First-principles data

When the etch step (*Si)2(*SiH)Si(OH) + H2O(g) → (*Si)(*SiH)Si(OH)2 + *SiH (H2O breaking the Si-Si back bond) on (2×1)-reconstructed Si(100) surface with each dimer atom capped by a single H (1.18 nm² cell) is calculated with r2SCAN+rVV10, the change in outward dipole moment per cell from the initial surface to the transition state is 0.28 e Å, the Hirshfeld partial charge on the reacting oxygen in the transition state is -0.15 e, the Hirshfeld partial charge on the reacting hydrogen in the transition state is 0.08 e and the dipole change Δμ per cell along the outward surface normal (adsorbed-product state minus starting surface) is 0.09 e Å. We ran r2SCAN+rVV10 on the etch step (*O)SiF3 + HCl(g) + NH3(g) → *OH + NH3(g) + SiClF3(g) (HCl breaking the last Si-O back bond, with NH3 as the proton's relay; once the site has reacted with 1 HF) on SiO$_2$(0001) (α-quartz, 9.7 geminal SiOH/nm²) (1.44 nm² cell) and found that its change in outward dipole moment per cell after the reaction step and removal of any gaseous product, relative to the surface before the step is 0.05 e Å.